Calculated properties

| compound | space group | case | lab value | method | remark | result |
|---|---|---|---|---|---|---|
| LaHfP$_{2}$ | #166 | point defect $\mathrm{Va_{Hf}}^{0}$, supercell size: 28 atoms | - | r²SCAN | - | density of states within about 0.4 eV of the Fermi energy 0.248 states/eV per atom |
| BaSr2Zn | C2/m | neutral Zn vacancy, 32-atom cell, from the pure elements | - | GGA-PBEsol | - | ΔE$_{f}$ 0.66 eV |
| Cd$_{2}$BiAsO$_{6}$ | #36 | point defect $\mathrm{Li_{i}}^{0}$, relative to the pure elements, supercell of 40 atoms | - | r²SCAN | - | ΔE$_{f}$ -0.36 eV |
| NdP | Fm-3m | - | ordered moment = 1.8 μB (cubic, for Nd, 4.2 K) | r²SCAN | - | largest local magnetic moment (spin contribution) 3.037 μ_B |
| Mg3ZnO4 | R3m | Ag substituting for Mg (site 2 of 6), 16.7% Ag | - | HSE | doubtful | computed widest DOS gap near the Fermi level E$_{F}$ 1.771 eV |
| PdInPb | Ima2 | - | - | r²SCAN | - | bulk modulus B$_{0}$ 80 GPa |
| delafossite AgAlO2 | R-3m | Ru substituting for Ag, 1 in 7 | - | MS0 | - | net spin magnetisation per cell 3 μ_B |
| PbCd2Se3 | C2/c | (010) surface, 12.3 Å film | - | r²SCAN | - | electron affinity 3.96 eV |